First-principles data

| Crystal | Symmetry | Functional | Formation energy [eV/atom] |
|---|---|---|---|
| ThAg8Al4 | I4/mmm, no. 139 | r2SCAN | -0.2 |
| HfTi3N4 | Cmmm, no. 65 | r2SCAN | -1.9 |
| Cu2ZnSiTe3S | P1, no. 1 | r2SCAN | -0.3 |
| Ti2Ta3B6 | Cmmm, no. 65 | r2SCAN | -0.9 |
| Zr2N | P-3m1, no. 164 | r2SCAN | -1.3 |
| Hf3Ti2Ge3 | P63/mcm | PBEsol | -0.8 |
| CaAg2Zn3 | P6/mmm, no. 191 | r2SCAN | -0.2 |
| RbCu3S2 | P-3m1, no. 164 | r²SCAN+rVV10 | -0.6 |
| In3CrO6 | Ia-3, no. 206 | r2SCAN | -2.0 |
| Pd16ZnSi15 | Cm, no. 8 | r2SCAN | -0.5 |
| HfZr3O | R3, no. 146 | r2SCAN | -1.2 |
| BiAs3 | R-3m, no. 166 | r2SCAN | 0.0 |
| Sc2Ir2O7 | Fd-3m, no. 227 | r2SCAN | -2.2 |
| Cu2GeTeS2 | Cc | r²SCAN+rVV10 | -0.3 |
| Y4In2O | I4/mmm, no. 139 | r2SCAN | -1.3 |
| Pb5HfTi4O15 | Cm, no. 8 | r2SCAN | -2.6 |